At the r2SCAN level, Ni5Mg7Ca in Imm2 shows an optical absorption per unit volume of a small spherical particle in water between 400 and 700 nm of 16 μm²/μm³ and an optical absorption per unit volume of a small spherical particle in water between 700 and 1350 nm of 5.3 μm²/μm³.